First-principles data

Calculations on positive (interstitial-type) Frank partial with an Na interstitial in cubic Si in Fd-3m, cubic (Burgers vector 1/3⟨111⟩, line along ⟨110⟩, fault plane (111), core structure: 5/7 ring, with every atom fourfold, one defect per 15.4 Å of line) with DFT-r2SCAN yield a distance from Na to its nearest atom (at the core, charge +1) of 2.62 Å, a Löwdin charge of Na (at the core, charge +1) of 0.76 e, a distance of its best site from the core's centre (charge +1) of 2.5 Å and an excess Voronoi volume of its best site in the clean core (charge +1) of 1.1 %.